| compound | symmetry | system | functional | remark | result |
|---|---|---|---|---|---|
| TiNb₂TaN₄ | P3m1, #156 | - | r2SCAN | - | density ρ 9.249 g/cm^3; average nearest-neighbor distance ⟨dNN⟩ 2.200 Å; unit-cell edge length a 2.937 Å; unit cell dimension c 11.31 Å; mean distance between the titanium site and the 6 closest atoms 2.181 Å |
| Au₂KPSe₄ | I222, #23 | at a pressure of 1.5 GPa | SevenNet-l3i5 (machine-learned potential) | doubtful: it relaxed to a cell whose proportions differ from the given one's by over 8% | volume per atom 26.7 A^3/atom |